Simulation summary

1. Al4As3GaNP in Cm: PBEsol+D3(BJ) (remark: doubtful: it includes the strain energy of another functional's geometry) mixing energy relative to Ga5NPAs3 and Al5NPAs3 in the Cm structure 23.70 meV per atom